We ran r2SCAN-D4/SMD//B3LYP-D4 on the aqueous cleavage of the Si-C bond of Si(OH)2F-CH2SiH3 (a cluster model of SiC or SiCO) by F⁻ with NH4⁺ (with 3 extra water molecules treated explicitly, 1 mol L⁻¹ preassembled etchant, via an associative pathway) (remark: this method missed its lab check) and found that its G(reactant complex) − G(separated reactants) at 25 °C is 0.1 kJ mol⁻¹, its G(TS1) − G(separated reactants) for Si–F formation at 25 °C is 25.0 kJ mol⁻¹, its ΔG(separated reactants → intermediate adduct) at 25 °C is 13.4 kJ mol⁻¹, its free energy of the second transition state (Si–C bond breaking and hydrogen transfer) relative to the isolated reactants at 25 °C is 139.2 kJ mol⁻¹ and its Gibbs free energy change from the separated reactants to the product complex at 25 °C is -80.8 kJ mol⁻¹.
When the aqueous cleavage of the Si-Ge bond of Si(GeH3)(OH)2-GeH3 (a cluster model of SiGe) by F⁻ (2 further explicit waters, etchant at 1 mol/L, associative path) is calculated with r2SCAN-D4/SMD//B3LYP-D4 (remark: this method missed its lab check), the G(reactant complex) − G(separated reactants) at 25 °C is -8.2 kJ mol⁻¹, the G(TS1) − G(separated reactants) for Si–F formation at 25 °C is 16.3 kJ mol⁻¹, the G_rel of the 1st intermediate (adduct, T = 25 °C, referenced to separated reactants) is 3.5 kJ mol⁻¹, the G(TS2) − G(separated reactants) for the Si–Ge bond-breaking step at 25 °C is 7.3 kJ mol⁻¹, the ΔG(IM2) relative to isolated reactants (bond cleaved, new group on central atom, T = 25 °C) is -16.2 kJ mol⁻¹ and the Gibbs free energy of TS3 (H transfer) relative to the separated reactants at 25 °C is -16.6 kJ mol⁻¹.
When the Br2-induced oxidation in water of the Ga–N linkage in a GaCl2(H2O)–NH2 cluster representing GaN (with 3 extra water molecules treated explicitly, 1 mol L⁻¹ etchant, oxidation via a multistep mechanism) is calculated with PBE0-D3(BJ)/SMD//B3LYP-D4 (remark: this method missed its lab check; includes the metal's uptake of water; the metal may hold too few waters), the G(reactant complex) − G(separated reactants) at 25 °C is 23.2 kJ mol⁻¹, the ΔG_rel of the first intermediate vs. separated reactants, bond still intact, metal without any new group except water, 25 °C is 24.3 kJ mol⁻¹, the ΔG(Int2) relative to separated reactants at 25 °C, with intact bond and no new group except water on the metal following oxidant splitting is 34.3 kJ mol⁻¹, the TS3 free energy referenced to the free reactants (Ga-Br bond making, 25 °C) is 54.3 kJ mol⁻¹, the Gibbs energy of the third intermediate relative to the separated reactants (with the bond whole and a new group other than water on the metal after the oxidant has split, 25 °C) is 20.0 kJ/mol and the Gibbs free energy change from the separated reactants to the product complex at 25 °C is 16.3 kJ mol⁻¹.
We ran PBE0-D3(BJ)/SMD//B3LYP-D4 on the aqueous-phase hydrolysis of the Ti-O linkage by water in the Ti(OH)3-OTi(OH)3 cluster representing TiO2 (hydrolysis in pure water, 3 additional explicit water molecules) (remark: this method missed its lab check; includes the metal's uptake of water; the metal may hold too few waters; forms with a further bridge, which can be much lower, were left out) and found that its G(reactant complex) − G(separated reactants) at 25 °C is 9.0 kJ mol⁻¹, its free energy change from the separate reactants to the Ti-O bond-breaking transition state at 25 °C is 49.8 kJ mol⁻¹ and its Gibbs free energy change from the separated reactants to the product complex at 25 °C is 35.6 kJ mol⁻¹.
When In-N bond breaking by HF(aq) plus H3O⁺(aq) in InN modeled as an InF2(H2O)-NHIn(OH)2(H2O) cluster (microsolvated by 3 additional H2O, c(preassociated etchant) = 1 mol/L, entering ligand first adds to the metal center) is calculated with PBE0-D3(BJ)/SMD//B3LYP-D4 (remark: this method missed its lab check; includes the metal's uptake of water; the metal may hold too few waters; forms with a further bridge, which can be much lower, were left out), the G(reactant complex) − G(separated reactants) at 25 °C is -95.8 kJ mol⁻¹, the G(TS1) − G(separated reactants) for In–F formation at 25 °C is -75.4 kJ mol⁻¹, the free energy at 25 °C of the intermediate with the bond unbroken and a new non-aqua ligand on the metal centre, relative to the isolated reactants is -108.0 kJ mol⁻¹, the ΔG_TS2 (In-N breaking + 2 H transfers, T = 25 °C, relative to the free reactants) is -29.8 kJ mol⁻¹ and the Gibbs free energy change from the separated reactants to the product complex at 25 °C is -122.0 kJ mol⁻¹.
We ran ωB97M-V/SMD//B3LYP-D4 on the aqueous cleavage of the Hf-N bond of HfF3-NHHf(OH)3 (a cluster model of the oxidised surface of a nitride of Hf) by HF2⁻ (3 further explicit waters, etchant at 1 mol/L, a path on which the metal first binds the new group) (remark: this method missed its lab check; includes the metal's uptake of water; the metal may hold too few waters; forms with a further bridge, which can be much lower, were left out) and found that its G(reactant complex) − G(separated reactants) at 25 °C is -171.8 kJ mol⁻¹, its G(TS1) − G(separated reactants) for Hf–F formation at 25 °C is -143.7 kJ mol⁻¹, its free energy of intermediate 1 (bond not yet cleaved, new ligand other than water bound to the metal) at 25 °C with respect to the separated reactants is -237.3 kJ mol⁻¹, its relative Gibbs energy of TS2 (Hf-F formation and H transfer, 25 °C, separated reactants = 0) is -214.4 kJ mol⁻¹, its ΔG of the second intermediate vs. separated reactants (bond intact, new ligand other than H2O on the metal, 25 °C) is -278.4 kJ mol⁻¹ and its ΔG‡ for Hf-N bond cleavage via TS3 measured from the separated reactants at 25 °C is -212.1 kJ mol⁻¹.
We ran LC-ωPBE-D3(BJ)/SMD//B3LYP-D4 on the aqueous oxidation of the Si-Si bond of SiF3-SiH2F (a cluster model of silicon) by H2O2 (3 further explicit waters, etchant at 1 mol/L, multistep oxidation) (remark: this method missed its lab check) and found that its G(reactant complex) − G(separated reactants) at 25 °C is 14.7 kJ mol⁻¹, its G(TS1) − G(separated reactants) for Si–O formation at 25 °C is 23.8 kJ mol⁻¹, its free energy of INT1 (bond still intact) relative to isolated reactants at 25 °C is 12.4 kJ mol⁻¹, its G(TS2) − G(separated reactants) for H transfer at 25 °C is 15.8 kJ mol⁻¹, its free energy of the second intermediate with respect to the isolated reactants, bond unbroken, 25 °C is 14.5 kJ mol⁻¹ and its Gibbs energy of the third transition state relative to the separated reactants (2 Si-O bonds form, Si-Si breaks, O-O breaks and H transfer, 25 °C) is 59.5 kJ/mol.
We ran ωB97M-V/C-PCM//B3LYP-D4 on the aqueous cleavage of the Si-O bond of Si(CH3)(OH)2-OSiH3 (a cluster model of a low-k organosilicate) by acetic acid (3 additional explicit water molecules, 1 M etchant, associative mechanism) (remark: this method missed its lab check) and found that its G(reactant complex) − G(separated reactants) at 25 °C is 19.0 kJ mol⁻¹, its relative Gibbs energy of TS1 (Si-O bond forming and H transfer, 25 °C, separated reactants taken as zero) is 84.7 kJ mol⁻¹, its ΔG(separated reactants → intermediate adduct) at 25 °C is 79.7 kJ mol⁻¹, its G(TS2) − G(separated reactants) for the Si–O bond-breaking step at 25 °C is 81.2 kJ mol⁻¹ and its Gibbs free energy change from the separated reactants to the product complex at 25 °C is 53.6 kJ mol⁻¹.